{"compound": "Mn₂WSi", "space_group": "Ama2", "method": "RPA@PBEsol", "remark": "doubtful: it includes the strain energy of another functional's geometry", "mixing energy relative to Mn₃Si and W₃Si in the Pm3̄n structure [meV per atom]": 46.23}
{"compound": "Mn₃W₃Si₂", "space_group": "R32", "method": "r2SCAN", "remark": "doubtful: a missing or small moment may come from starting with too little spin, or none", "mixing energy relative to Mn₃Si and W₃Si in the Pm3̄n structure [meV per atom]": 61.34}